Within ωB97M-V/SMD//B3LYP-D4 with no outer waters, the aqueous [SnF(OH)$_4$(H$_2$O)]⁻ ion (octahedral coordination, spin singlet) is found to have a Sn–F Wiberg BO of 0.42, a lowest Sn–OH WBI of 0.55, a largest Sn–hydroxide Wiberg bond order of 0.58 and a Wiberg bond index for Sn–O(aqua) of 0.22.

the aqueous [SnF(OH)$_2$]⁻ ion (trig. pyramidal, 2S + 1 = 1) was studied in ωB97M-V/SMD//B3LYP-D4 with no outer waters, where its Sn–F Wiberg BO equals 0.43 and its Sn-OH bond order (Wiberg) equals 0.59.